Q: What does DFT-r2SCAN give for a Zn atom occupying an Al lattice site (Zn_{Al}) in alpha-Al2O3 (total spin moment of 1 μB in the 0 charge state and 0 μB in the -1 charge state) (remark: this method missed its lab check)?
A: The acceptor ionization energy (0/-) is 0.76 eV and the acceptor level (0/-) below Ec is 6.39 eV.